Computed values

When monolayer SnSiSeTe adopting the SnS structure, with Si and Te located above Sn and Se (zero polar displacement, variable-cell relaxed) is calculated with DFT-LDA (remark: not checked against measurements; the gap closes, so it's sensitive to the k-mesh), the relative energy E_rel with the polar configuration as reference is 10.61 meV per 4-atom cell.
We ran transition-state theory on PBEsol on a single adsorbed tungsten atom on (111)-oriented aluminum strained 1.5% in biaxial tension (remark: not checked against measurements; the prefactor is assumed, and may be tenfold off; only a scale, as the barrier is under 3 kT) and found that its exchange rate per path with a surface atom at 250 °C is 6.8e+11 s⁻¹ and its exchange rate per path with a surface atom at 400 °C is 1.6e+12 s⁻¹.
We ran LAK on r2SCAN geometries on an O atom (bonded to 1 Ga and 2 Zn at 1.87 to 2.03 Å) in amorphous oxide of Ga and Zn in the atomic ratio 1:2 (quenched, defect-free, sample ID 4) (remark: such values missed their lab check; a learned potential made the glass) and found that its ¹⁷O quadrupole coupling C_Q (eQV_zz/h) is 4.54 MHz.
When the reaction HF(g) → HF(surface, split or whole) on α-quartz SiO2(10-10) with 7.6 vicinal silanols per nm², after adsorbing 4.6 HF per nm² (surface area of 1.31 nm² per cell) is calculated with RPBE//r2SCAN+rVV10 (remark: not checked against measurements), the mean reaction energy between zero coverage and this coverage is -0.55 eV and the mean ΔE_rxn from 3.1 nm⁻² up to this coverage is -0.67 eV.